First-principles data

An O atom (bonded to 3 Zn; 3.16 Å from the defect) at interstitial H (charge -1; as H on metal; nearest metals Zn at 1.6 Å, Zn at 1.7 Å, Zn at 2.4 Å, Zn at 2.8 Å and Ga at 3.5 Å) in amorphous oxide of Ga and Zn in the atomic ratio 2:1 was studied in r²SCAN (remark: not checked against measurements; a learned potential made the glass; usually not the lowest form at this charge; includes a lasting rearrangement of the glass; without the cell's charged background, about 0.2 eV higher per unit of positive charge; with the core hole its sign may differ), where its initial-state O 1s core-level binding energy shift relative to the O average in the defect-free film equals -1.04 eV and its O 1s BE shift (initial state only, same atom, defective minus pristine) equals 0.20 eV. the reaction Pt(MeCp)* → Pt* + (MeCp)* on Pt(111) was studied in harmonic transition-state theory on RPBE//rev-vdW-DF2, where its log₁₀ of the forward rate constant kf (s⁻¹) at 200 °C equals -4.2, its log₁₀ of the forward rate constant kf (s⁻¹) at 300 °C equals -1.6, its log₁₀ of the forward rate constant kf (s⁻¹) at 400 °C equals 0.3 and its base-10 logarithm of the per-site reverse rate constant in s⁻¹ at 300 °C and unit coverages equals 8.1. Si-site As (AsSi) in fluorite-type NiSi2 was studied in GGA-PBEsol (remark: not checked against measurements), where its relaxation volume equals 5.1 Å3, its rate of change of formation energy with (001) in-plane biaxial tensile strain equals -29 meV/% and its strain derivative of the defect formation energy under uniaxial tension along [100] equals -9 meV/%. SiH2N(CH3)2* → SiHN(CH3)2* + H* on Si-terminated TiSi(210) (b < c < a) was studied in harmonic transition-state theory on rev-vdW-DF2 (remark: this method missed its lab check on barriers), where its log₁₀ of the forward rate constant kf (s⁻¹) at 200 °C equals 10.6, its log₁₀ of the forward rate constant kf (s⁻¹) at 300 °C equals 11.1, its log₁₀ of the forward rate constant kf (s⁻¹) at 400 °C equals 11.4 and its base-10 logarithm of the per-site reverse rate constant in s⁻¹ at 300 °C and unit coverages equals 11.4. Within r²SCAN-D4//ωB97X-D3(BJ), the gas-phase EI fragmentation pathway CHCl3 + e⁻ → CHCl2 + Cl⁺ + 2e⁻ is found to have a thermodynamic threshold energy at 0 K of 16.00 eV. the gas-phase reaction ZnMe(OEt) → Zn(OEt) + Me was studied in a collision-limit estimate on ωB97M-V//PBE0-D3(BJ) (remark: not checked against measurements), where its upper bound on log10(k∞/s⁻¹) at 200 °C equals -17.6, its upper bound on log10(k∞/s⁻¹) at 300 °C equals -11.4 and its upper bound on log10(k∞/s⁻¹) at 400 °C equals -7.1. Within HSE06-D3(BJ)//r²SCAN+rVV10, the etch reaction ZnO(s) + 2 HCl(g) + PMe3(g) → ZnCl2(PMe3)(g) + H2O(g) of periodic bulk crystal of ZnO (P63mc) (remark: only r2SCAN+rVV10 has a lab check's verdict) is found to have an energy of the overall reaction per atom removed of -1.15 eV. Within r²SCAN, an In atom (bonded to 5 O; 3.02 Å from the defect) at interstitial H (charge +1; as a hydroxyl; nearest metals In at 2.7 Å, In at 2.7 Å, In at 2.8 Å, In at 2.8 Å and In at 2.9 Å) in a-In–Ga–Zn–O with cation ratio In:Ga:Zn = 10:1:1 (remark: such values missed their lab check, which had only other elements; a learned potential made the glass) is found to have a ¹¹⁵In C_Q of -102 MHz and a η (EFG) of 0.70.